Computed values

- Al1 Cd1 Sb1 Te1 [No. 160], Si_Al, at the allowed chemical potentials that minimize its formation energy: r²SCAN+rVV10 with HSE06 band edges formation energy with the Fermi level at midgap 1.05 eV
- chalcopyrite cadmium germanium phosphide, P_Cd: r²SCAN with HSE06 band edges ZPL energy for hole capture by the 0 charge state 0.86 eV, relaxation energy for hole capture in charge state 0 0.37 eV, average vibrational quantum for hole capture by a center of charge 0 22 meV, S (Huang–Rhys, lower bound) for h⁺ capture at q = 0 16.8, crossing-point barrier for nonradiative multiphonon hole capture by the center in charge state 0 0.17 eV, PL band maximum ħω_max for radiative capture of a VBM hole in charge state 0 0.50 eV
- S2 Si1 Sr2 Te2 [No. 11], (001) slab, terminated by Sr over Te and 2 S, from the bulk band edges: HSE06 VBM depth below vacuum 3.8 eV
- zinc thioaluminate [No. 82], (110) slab, terminated by half a plane of AlS2 over ZnAlS2, from the bulk band edges: r²SCAN VBM depth below vacuum 7.5 eV